Simulation summary

[B2GP-PLYP-D3(BJ)//ωB97X-D3(BJ)] gaseous TiF2, name: titanium difluoride (remark: not checked against measurements): adiabatic ionization energy = 7.89 eV, adiabatic electron affinity = 0.99 eV, anion vertical detachment energy = 1.03 eV
[ωB97M-V//ωB97X-D3(BJ)] gaseous Hf(OiPr), name: isopropoxohafnium (remark: not checked against measurements): adiabatic ionization energy = 5.94 eV